Calculated properties

Formula	Space group	System	Theory	Remark	Result
an adlayer of CH3 on Al-terminated D023-ZrAl3(110)	-	1.47 nm² cell	optB88-vdW//rev-vdW-DF2	not checked against measurements; the surface itself rearranges	ΔE_ads per adsorbate (mean, 6.8 nm^-2, negative = exothermic) -2.05 eV; ΔE_ads per adsorbate (mean, 10.2 nm^-2, negative = exothermic) -1.86 eV
a Ge vacancy near the interface of pseudomorphic Ge on Si(001)	-	8.0 Å into the Ge from interface 1, at a site bonded to 4 Ge, Fermi level at the VBM of Ge, against Ge	HISS	one site in one model; not checked against measurements	formation energy, charge state 0 2.45 eV; formation energy, charge state -1 2.68 eV; formation energy, charge state -2 3.17 eV
zinc blende Al0.75Sc0.25N with Zn on 8.33% of the cation sites and Ti on 8.33% of the cation sites	-	stress-free, one quasi-random Al28Sc12Ti4Zn4N48 cell	r2SCAN+rVV10	-	effective coordination number of aluminum 4.0; average bond length of Al 1.907 angstrom; effective coordination number of scandium 3.9; average bond length of Sc 2.065 angstrom; effective coordination number of zinc 3.9; average bond length of Zn 2.035 angstrom
a-Y2Si2O7	-	reaction Si-O + HF → Si-F + H-O of one molecule with one Si-O bond, at one 1.58 Å bond picked for a low transition state, with the attacked Si bonded to 4 O, and the leaving O to 1 Si and 2 Y at angles of 99° and 158° to the bond, before the molecule comes	r2SCAN+rVV10	a learned potential made the glass	Bader effective charge of the Si being attacked 3.20 e; atoms-in-molecules (AIM) net charge of the leaving oxygen -1.56 e
a Si dangling bond (backed by three Si) with P in place of the Si near the interface of nitrided SiO2 on Si(001)	-	1.4 Å into the Si from interface 1	HSE06	one site in one model; not checked against measurements	passivation reaction energy (negative if exothermic) exchanging atoms with black P and Si (Fermi level at mid-gap of Si) -1.49 eV
HfN	Fm-3m	added Ge atom, having taken the site of one N, which it pushed off	r2SCAN	-	net Bader charge of germanium -1.00 e; local magnetic moment on Ge 0 Bohr magnetons; relaxation volume ΔV_rel 24.9 Å³; shortest germanium-nitrogen distance 1.84 angstrom
tetragonal HfSiO4 (hafnium orthosilicate)	No. 141	point defect Se_O	r2SCAN with HSE06 band edges	an unsure finite-size correction; a charge may not be stable; the host's gap may be too narrow	(+6/+5) thermodynamic transition level above the valence band edge 1.16 eV; (+6/+5) thermodynamic transition level below the conduction band edge 6.08 eV; (+5/+4) thermodynamic transition level above the valence band edge 1.34 eV; (+5/+4) thermodynamic transition level below the conduction band edge 5.90 eV
a Si dangling bond (backed by three C) near the interface of nitrided SiO2 on the polar faces of 4H-SiC	-	0.7 Å into the 4H-SiC from interface 1, the Si face, (0001), of 4H-SiC against nitrided SiO2, total charge 0, reaction: Si-H + NH3 → Si-NH2 + H2	r2SCAN+rVV10 + transition-state theory with a kT/h prefactor	one path at one site in one model; an end point may not be fully relaxed; not checked against measurements	decadic logarithm of the forward rate constant in 1/s, corrected for zero-point energy, at 125 °C 8.1; decadic logarithm of the forward rate constant in 1/s, corrected for zero-point energy, at 400 °C 10.3